Simulation summary

| crystal | space group | case | functional | remark | result |
|---|---|---|---|---|---|
| Fe₂Co₂PtNi₃ | Pmm2, no. 25 | neutral antisite nickel on the cobalt sublattice (next to 2 Co, 4 Fe, 4 Ni and 2 Pt), 32-site supercell | r²SCAN | - | mean outward shift of the defect site's first shell of neighbours -0.003 Å; largest shift of a host atom 0.028 Å |
| Rb2TiBr2Cl4 | I4/mmm | - | PET-OMat-S+D3(BJ) (machine-learned potential) | - | volume 28.9 Å³/atom |
| Ca₂PtAu (110) | P4/mmm, no. 123 | 12.4 Å thick | LDA | doubtful | density of states within about 0.2 eV of the Fermi level 0.453 states/eV per atom |
| Ta₂Mo₂SSe₇ | Pm, no. 6 | - | r2SCAN+D3(BJ) | - | lattice constant a 5.835 Å; lattice constant b 3.366 Å; lattice constant c 12.80 Å |
| FrNiBr₃ | P6₃/mmc, no. 194 | - | HLE16 | - | largest spin moment on one atom 1.285 μB |
| Ba₃Pt₇Ga₂ (100) | C2/m, no. 12 | 9.2 Å thick | HSE06 | - | density of states within about 0.2 eV of the Fermi level 0.321 states/eV per atom |
| CoCu₂ (111) | Fm3̄m, no. 225 | 9.4 Å thick | PBEsol | - | work function 4.96 eV |
| BaMgAuZn | R3m, no. 160 | neutral magnesium vacancy, 32-site supercell | r²SCAN | - | mean outward shift of the defect site's first shell of neighbours -0.156 Å; largest shift of a host atom 0.325 Å |
| Sr₂Pt₂GaAl | C2/c, no. 15 | - | r²SCAN | - | density of states within about 0.4 eV of the Fermi level 0.543 states/eV per atom |
| InGaAl2O6 | C2/c | - | PBEsol | - | mean electron effective mass 0.31 m_e |
| RhCo₂ | Fd3̄m, no. 227 | neutral rhodium vacancy, 24-site supercell | PBEsol | - | density of states within about 0.4 eV of the Fermi level 1.181 states/eV per atom; spin polarisation near the Fermi level -63.26 %; net spin moment of the cell 35.39 μB; largest spin moment on one atom 1.900 μB |
| SrSiAs₂ | - | slab cut parallel to the (110) plane, thickness: approx. 10 Å, indexing: ordered cell | WC | - | ionization energy 4.13 eV |
| Mg₂ZrO₄ | C2/m, no. 12 | - | r²SCAN | - | volume 12.9 Å³/atom |
| IrInO₄ | P2₁/c, no. 14 | neutral antisite indium on the iridium sublattice, supercell size: 24 atoms, reference: pure elements | SevenNet-0 (machine-learned potential) | - | formation energy -0.58 eV |
| La₂Ru₂GeSi | P4mm, no. 99 | lead-on-silicon substitution, 1 in every 4 substituted | vdW-DF2 | - | density of states within about 0.4 eV of the Fermi level 0.720 states/eV per atom |
| InCu3Au4Sn4 | C2/m | (100) surface, 6.6 Å film | rev-vdW-DF2 | doubtful: it includes the strain energy of another functional's geometry | surface energy 0.69 J/m2 |
| SrSeO₃ (001) | P2₁/m, no. 11 | 6.2 Å thick | r²SCAN | - | surface energy 0.31 J/m2 |
| Ba₂Pt₄NiGe₃ | P4̄m2, no. 115 | neutral germanium vacancy (5-fold site), supercell size: 30 atoms, reference: pure elements | LDA | doubtful: it includes the strain energy of another functional's geometry | formation energy 1.90 eV |
| CsGdTe₄ | P4/nbm, no. 125 | - | r²SCAN | - | largest spin moment on one atom 7.096 μB |
| Mg₂CuGaSe₄ | I4̄2m, no. 121 | arsenic-on-selenium substitution, 1 in every 20 substituted | DD-r2SCANH | - | computed widest gap near the Fermi level 1.250 eV; computed gap between filled and empty levels 1.103 eV; net spin moment of the cell 1 μB; largest spin moment on one atom 0.284 μB |
| Ca4NBiSe | Cmcm | Te substituting for Bi, 1 in 4 | HSE06 | - | computed widest gap near the Fermi level 1.617 eV; computed gap between filled and empty levels 0.000 eV |
| Nb₁₂Al₅SiC₆ | P6̄2m, no. 189 | - | r²SCAN | - | density of states within about 0.4 eV of the Fermi level 0.351 states/eV per atom; energy of mixing from Nb2AlC and Nb2SiC in the P63/mmc structure 7.393 meV/atom |
| Ir₂ZnAl | - | slab cut parallel to the (110) plane, approximately 13 Å thick, with Co on the outermost Ir sites | PBEsol | - | spin polarisation near the Fermi level -56.11 %; largest spin moment on one atom 1.111 μB |
| IrBiSb | P21/c | (100) surface, 12.2 Å film | rev-vdW-DF2 | - | work function 4.59 eV |